Calculated properties

Task: estimate the DFT-PBEsol result for Ag replacing Ti in titanium disilicide (Fddd) (cell axes in order of increasing length a, b, c) (remark: not checked against measurements).
Answer: relative formation energy of Ag (most stable site = 0) under extreme Ti-rich conditions, at which a native defect forms at no energy cost 1.98 eV, relative formation energy of Ag (most stable site = 0) under extreme Si-rich conditions, at which a native defect forms at no energy cost 0.00 eV and formation energy above that of the most favorable Ag site, for chemical potentials at the middle of their allowed range 0.00 eV